Calculated properties

GGA-PBE predicts that WTeO6 (space group P21) has a ΔHf of -1.4 eV atom⁻¹. SevenNet-0 (machine-learned potential) gives ZrTi2N3 (space group P-3m1, No. 164) a ΔHf of -1.7 eV atom⁻¹. GGA-PBEsol predicts that In2GaAlSb4 (space group P-4m2) has a ΔHf of -0.1 eV atom⁻¹. LDA predicts that ScSnGeSbS5 (space group P3m1, No. 156) (remark: doubtful: it includes the strain energy of another functional's geometry) has a ΔHf of -0.8 eV atom⁻¹.